{"compound": "monoclinic TaWMoSe6", "space_group": "Cm", "system": "ultrathin sheet, 1-layer slab", "method": "r²SCAN-L", "DOS within ~0.2 eV of E_F [states/eV per atom]": 0.452}
{"compound": "A15 V3Sn", "system": "Pd at the Sn position, 1-in-8 replacement", "method": "AM05", "DOS within ~0.4 eV of E_F [states/eV per atom]": 1.318}